Simulation summary

At the dielectric-dependent range-separated hybrid r2SCAN level, Hf on Mo's site beside an adatom of H in free-standing monolayer 2H-MoSe2 (remark: the same atoms are lower as another defect; such values missed their lab check) shows a transition level above valence band (0/-1) of 0.98 eV, a transition level below conduction band (0/-1) of 1.46 eV and a transition level relative to the vacuum level (0/-1) of -5.01 eV.
According to ωB97M(2) with measured sublimation enthalpies and rev-vdW-DF2's formation energy of the solid, the reaction Cu(hfac)2(g) + 2 Al(CH3)3(g) + 21/2 H2(g) → CuAl(s) + Al(hfac)(CH3)2(g) + CH3CCH(g) + C2H4(g) + 4 CH4(g) + 2 H2O(g) + 6 HF(g) (hfac: hexafluoroacetylacetonate) (remark: the same calculation in ωB97M-V missed its lab check) has a reaction enthalpy at 298 K of -8.37 eV.
At the DD-PBE0 on HSE06 geometries level, interstitial Ag in α-Al2O3 (R-3c) (charge +2, spin 1/2, about Ci symmetry, nucleus: Al with 6 O at 1.82 to 1.99 Å, 3.71 Å from the atom with the most spin, mean of 2 alike) (remark: the isotropic part lacks core polarization) shows an isotropic ²⁷Al hyperfine coupling a of 1.40 MHz and an axial ²⁷Al hyperfine coupling b (A∥ = a + 2b) of 0.89 MHz.
At the r2SCAN+rVV10 level, perovskite CaTiO3 with 1 Mg for Ti and 2 Nb for Ti in 8 formula units (lowest arrangement found, stress-free, space group P1) (remark: not checked against measurements) shows a share of O in the valence band edge of 0.95, a share of Ti in the conduction band edge of 0.72, a share of Nb in the conduction band edge of 0.20 and a share of O in the conduction band edge of 0.07.
According to PBEsol on HSE06 geometries, Hf on Si's site next to S on O's site in α-quartz SiO2 (P3221) (charge +3, spin 1/2, about C1 symmetry, nucleus: S with 1 O at 1.58 Å and 1 Si at 2.34 Å, part of the defect and with the most spin) (remark: the sign means little, as η is near 1) has a quadrupole coupling eQVzz/h of ³³S of 34.0 MHz.
At the r²SCAN level, a Zn atom (bonded to 4 O; 2.87 Å from the defect) at an O vacancy holding two H (charge 0; as two H on metals; the missing O was bonded to 2 Ga and 1 Zn; nearest metals Ga at 1.8 Å, Ga at 1.9 Å, Zn at 2.4 Å, Zn at 2.6 Å and Ga at 3.4 Å) in amorphous Ga-Zn-O with Ga:Zn = 1:1 (remark: such values missed their lab check; a learned potential made the glass; includes a lasting rearrangement of the glass; the sign means little, as η is near 1) shows a quadrupole coupling C_Q of ⁶⁷Zn of -36.4 MHz and a field-gradient asymmetry η of 1.
At the HISS + transition-state theory with a kT/h prefactor level, a C dangling bond (backed by three C) near the interface of SiO2 on diamond(111) (0.7 Å into the diamond from interface 2, total charge 0, reaction: C• + H2 → C-H + H) (remark: one path at one site in one model; not checked against measurements) shows a log10 of the zero-point-corrected forward rate per second (at 125 °C) of 6.6, a log10 of the zero-point-corrected forward rate per second (at 400 °C) of 9.4, a log10 of the zero-point-corrected reverse rate per second (at 125 °C) of 5.7 and a log10 of the zero-point-corrected reverse rate per second (at 400 °C) of 8.9.
At the r2SCAN+rVV10 on r2SCAN geometries level, an extra Fe atom in fluorosilicate glass (SiOF) with 7% F (charge -1, Fermi level at mid-gap, mean over cells' lowest sites) (remark: not checked against measurements; the glass is a bond-switching model) shows a solution energy (against bulk Fe) of 5.52 eV and a solution energy (against a free Fe atom) of 0.63 eV.
According to LAK on r2SCAN geometries, an In atom (bonded to 5 O; 3.16 Å from the defect) at an O vacancy holding two H (charge +2; as one H on metal and a hydroxyl; the missing O was bonded to 4 In; nearest metals In at 2.1 Å, In at 2.1 Å, In at 2.4 Å, In at 2.6 Å and In at 3.5 Å) in amorphous In2O3 (remark: such values missed their lab check, which had only other elements; a learned potential made the glass; the sign means little, as η is near 1) has a quadrupole coupling C_Q of ¹¹⁵In of -186 MHz.
According to r²SCAN, an O atom (bonded to 3 In and 1 Ga; 3.56 Å from the defect) at an O vacancy (charge 0; the missing O was bonded to 3 In and 1 Ga; nearest metals Ga at 1.6 Å, In at 2.0 Å, In at 2.3 Å, In at 2.7 Å and Ga at 3.4 Å) in amorphous In-Ga-O with In:Ga = 3:1 (remark: not checked against measurements; a learned potential made the glass; it may ionize in a larger cell; with the core hole its sign may differ) has an initial-state O 1s binding-energy shift (relative to its element's mean in the defect-free film) of 0.66 eV and an initial-state O 1s binding-energy shift (relative to the same atom without the defect) of -0.07 eV.
According to RPBE-D3//r2SCAN+rVV10, N2O on pristine cubic (bixbyite) Y2O3(111) (intact molecule, surface coverage 0.52 nm^-2) has an adsorption energy (negative if bound) of -0.38 eV.
According to RPBE ΔSCF on r2SCAN+rVV10 geometries, a C atom (bonded to 3 H and C; one of 4 alike) of intact adsorbed SiH2(NEt2)2 on clean (0001) surface of ruthenium (θ = 0.63 nm⁻²) (remark: its lab check passed, but had no case like this; at best metastable, as a reacted form is lower) has a core-level C 1s binding energy (from the Fermi level, calibrated to one measured line) of 284.19 eV.
At the harmonic transition-state theory on optB88-vdW//rev-vdW-DF2 level, the bond-breaking step Ir(CH2CHCH2)(CO)3* → Ir(CH2CHCH)(CO)3* + hydrogen adatom on iridium (211) with a preadsorbed NH density of 7.7 nm⁻² (slab cell with a surface area of 1.82 nm²) (remark: the same calculation in rev-vdW-DF2 missed its lab check on clean surfaces' barriers; an adsorbed state may be short-lived; it may split as it lands; the barrier may be far too high, as the path may not begin at the reactant's lowest pose; the barrier may be far too high, as the top wasn't joined to the reactant; no saddle, as the path falls straight to the products; may be too fast, as any rise to the separated fragments isn't counted; further bonds break past the saddle) shows a log10 of the forward rate constant in s⁻¹ (200 °C) of 1.3, a log10 of the forward rate constant in s⁻¹ (300 °C) of 3.4 and a log10 of the forward rate constant in s⁻¹ (400 °C) of 4.8.
According to HSE06 on r2SCAN geometries, an O atom (bonded to 3 In and 1 Zn at 1.98 to 2.24 Å) in amorphous In-Zn-O with In:Zn = 1:1 (pristine structure from quench run 6) (remark: such values missed their lab check; a learned potential made the glass) has a quadrupole coupling C_Q of ¹⁷O of 2.51 MHz.
According to optB88-vdW//rev-vdW-DF2, the decomposition of Si3H8* to SiH3SiH2SiH2* + H* over silicon-terminated tetragonal WSi2(112) with preadsorbed oxygen (12.9 atoms/nm²) (slab cell with a surface area of 1.24 nm²) (remark: the same calculation in rev-vdW-DF2 missed its lab check on clean surfaces' barriers; the surface itself rearranges; may include a further rebuilding of the surface) has a reverse activation barrier from the separately adsorbed products of 1.56 eV and an energy of the transition state relative to the gas-phase reactant of 0.36 eV.
At the r²SCAN level, a Ga atom (with a share of the trapped electrons; neighbours O at 1.89, 1.90 and 1.93 Å; nearest metal In at 2.76 Å; 2.39 Å from the defect) at interstitial H (charge -1; as a hydroxyl; nearest metals Ga at 2.4 Å, Zn at 2.4 Å, Ga at 2.5 Å, Ga at 2.5 Å and In at 2.8 Å) in amorphous multicomponent oxide with In, Ga and Zn cations in a mole ratio of 1:4:1 (remark: a learned potential made the glass; metals trap two of the electrons, and in HSE06 such forms are almost never as stable as charge +1) shows a gain of s electrons in the atom's sphere (relative to the same atom without the defect) of 0.12.
At the r2SCAN on HSE06 geometries level, a defect pair of a titanium substitutional on aluminum and a calcium substitutional on aluminum in wurtzite aluminum nitride (charge -1, spin 1/2, about Cs symmetry, nucleus: Al with 4 N at 1.86 to 1.90 Å, 3.12 Å from the atom with the most spin, mean of 2 alike) shows a quadrupole coupling eQVzz/h of ²⁷Al of -2.51 MHz and a net spin on the atom (in its Voronoi cell) of 0.009 electrons.
At the rev-vdW-DF2 level, scission of Si3H8* into SiH3SiH2* and SiH3* on Si-terminated TiSi2 (111) in the C54 structure, precovered with 5.9 I atoms per nm² (slab cell with a surface area of 1.36 nm²) (remark: this method missed its lab check on clean surfaces' barriers; the layer rearranges into a higher form than its reference, and a lower one may exist; the surface itself rearranges; the layer has a lower arrangement that the search missed) shows a reverse activation barrier from the separately adsorbed products of 1.56 eV.
At the harmonic transition-state theory on rev-vdW-DF2 level, the splitting of surface-bound SiH4 into adsorbed SiH3 and one hydrogen adatom on the silicon-terminated (10-12) face of TaSi2 precovered with 6.5 iodine atoms per square nanometer (slab cell with a surface area of 1.53 nm²) (remark: this method missed its lab check on clean surfaces' barriers; the barrier may be far too high, as the path may not begin at the reactant's lowest pose; the surface itself rearranges; the layer rearranges into a higher form than its reference, and a lower one may exist; the search may have missed a lower arrangement of the layer; getting through the layer probably has a higher barrier) shows a log10 of the reaction probability per collision from the gas (300 °C, if the layer doesn't block it) of -10.4.
At the r2SCAN with half a core hole level, an O atom (of a hydroxyl; neighbours Ga at 1.84 Å (which has 4 O), Zn at 2.02 Å (5 O); H at 0.983 Å; 0.98 Å from the defect) at interstitial H (charge +1; as a hydroxyl; nearest metals Ga at 2.4 Å, Zn at 2.5 Å, In at 2.9 Å, Zn at 3.0 Å and Ga at 3.3 Å) in a-InGaZnO4 (cooling rate 3 K/ps) (smeared by 1 eV, energy axis anchored to the peak position measured for ZnO) (remark: not checked against measurements; a learned potential made the glass) shows a peak cross-section of the O K-edge absorption (1st of 4 peaks) of 1.06 Mb, a peak cross-section of the O K-edge absorption (2nd of 4 peaks) of 1.08 Mb, a peak cross-section of the O K-edge absorption (3rd of 4 peaks) of 1.09 Mb and a peak cross-section of the O K-edge absorption (4th of 4 peaks) of 0.71 Mb.
At the ωB97M-V//r2SCAN+rVV10 level, NF3 on an initially clean (10-10) surface of GaN (intact molecule, surface coverage 1.01 nm^-2) (remark: not checked against measurements; at best metastable, as a reacted form is lower in r2SCAN+rVV10) shows an adsorption energy (negative if bound) of -0.41 eV.
At the DD-r2SCAN level, a defect pair of substitutional germanium and substitutional gold in silicon-I (μ_tot(q = 0) = 3 μB, μ_tot(q = -1) = 2 μB, q = -1 in a metastable atomic configuration) (remark: the spin is unsure; the pair isn't bound at some charges; from an extrapolated curve; such barriers missed their lab check, and real ones can be far lower) shows a classical capture barrier from the configuration-coordinate curves (electron capture at charge 0) of 0.12 eV and a classical capture barrier from the configuration-coordinate curves (hole capture at charge -1) of 0.72 eV.
According to r2SCAN-D4/SMD//B3LYP-D4, the aqueous cleavage of the Si-Si bond of SiF3-SiF3 (a cluster model of silicon) by F⁻ (3 further explicit waters, etchant at 1 mol/L, associative path) (remark: this method missed its lab check; the change with temperature is unreliable) has a log10 of the Eyring rate per bond in s⁻¹ (80 °C, 1 mol/L of etchant) of 4.8.
According to r²SCAN, an O atom (bonded to 1 In, 1 Ga and 1 Zn; 3.20 Å from the defect) at an O vacancy (charge +2; the missing O was bonded to 1 Ga and 3 Zn; nearest metals Zn at 2.4 Å, Zn at 2.5 Å, Zn at 2.6 Å, Ga at 2.7 Å and In at 3.1 Å) in amorphous multicomponent oxide with In, Ga and Zn cations in a mole ratio of 3:2:1 (remark: not checked against measurements; a learned potential made the glass; without the cell's charged background, about 0.2 eV higher per unit of positive charge; with the core hole its sign may differ) has an initial-state O 1s binding-energy shift (relative to its element's mean in the defect-free film) of 0.00 eV and an initial-state O 1s binding-energy shift (relative to the same atom without the defect) of 0.32 eV.
According to r²SCAN, perfect 60° dislocation with an interstitial C at its core, in C (carbon) (Fd-3m) (Burgers vector 1/2⟨110⟩, line along ⟨110⟩, glide plane (111), core structure: glide set, with a 5/7 ring and its core atoms paired along the line, one defect per 10.1 Å of line) has a distance of its best site from the core's centre (charge 0) of 0.7 Å and an excess Voronoi volume of its best site in the clean core (charge 0) of 8.4 %.
At the rev-vdW-DF2 level, the reaction Ti(N(CH3)2)2Cl2* + H* → Ti(N(CH3)2)2Cl* + HCl* on Al-terminated Al3Ti(110) precovered with 17.1 H per nm² (slab cell with a surface area of 1.4 nm²) (remark: this method missed its lab check on clean surfaces' barriers; the layer rearranges into a higher form than its reference, and a lower one may exist; the search may have missed a lower arrangement of the layer; only an estimate, as no saddle converged) shows an activation barrier from the separately adsorbed reactants of 2.28 eV and an energy of the transition state less that on the clean surface, both relative to the gas of 1.36 eV.
According to r2SCAN + T-matrix, a carbon substitutional on oxygen in α-gallium oxide (R-3c) (charge state -1, 1 unpaired electron) (remark: not checked against measurements; the defect's scattering is probably a little low; a charged defect's resonance can depend on the cell's size; leaves out scattering by the defect's spin or reorientation; the change in the bonds probably reaches beyond the atoms calculated) has a lowest resonant phonon-scattering frequency (sharp or broad, from the scattering phase shifts) of 3.4 THz.
According to HISS, interstitial H near the interface of orthorhombic HfO2(100) on amorphous SiO2 (6.1 Å into the orthorhombic HfO2 from interface 2, bonded to 1 O at charge +1, bonded to 2 Hf at charge -1) (remark: one site in one model; a metastable level in HSE06; the H stays a proton, with its electrons on the stack's own atoms; the same calculation in HSE06 missed its lab check) has a transition level above valence band of orthorhombic HfO2 (0/-1) of 2.92 eV.
According to r2SCAN on r2SCAN+rVV10 geometries, a free-standing (110) film of 6 cation layers cut from rutile (P42/mnm) TiO2 (2×1 cell, bare, doped with 1 La for Ti and 1 interstitial H per 38 Å² cell, dopants in the outermost cation layer) (remark: the same calculation in r2SCAN+rVV10 missed its lab check) has a segregation energy from the film's middle (negative if favorable) of -1.733 eV per La.
At the HSE06-D3(BJ) on r2SCAN+rVV10 geometries level, one B atom on suspended 1H-WS2 monolayer with a closest-spaced top–bottom pair of S vacancies (remark: r2SCAN+rVV10 missed the one such barrier measured; bonds of the sheet break open; only between two bound sites, not for getting free; leaving the opening costs more; partly strain, at r2SCAN+rVV10's lattice constant) shows a barrier to pass through the sheet from where it lands of 0.77 eV.
At the HSE06 ΔSCF on r2SCAN+rVV10 geometries level, an O atom (bonded to C, and to Hf of the surface) of intact adsorbed Mo(CO)6 on hydroxylated m-HfO2(-111) with 2.3 terminal OH, 2.3 bridging OH and 2.3 H2O per nm² (θ = 0.76 nm⁻²) (remark: not checked against measurements) shows a core-level O 1s binding-energy shift (relative to O bonded to C in gaseous hexacarbonylmolybdenum) of -0.50 eV.
At the RPBE on r2SCAN geometries level, one impact of a neutral 5 eV H atom on rearranged form of bare β-Si3N4(0001) (incident along the normal, aimed at a point 0.1 Å from the highest Si atom, on a line that passes 0.10 Å from Si 0.6 Å below the top and 1.66 Å from N at the top, slab at 0 K, at the moment of the greatest force on the projectile) (remark: not checked against measurements; one trajectory, not a mean) shows a potential energy (relative to the slab at rest and the projectile far away) of 5.04 eV.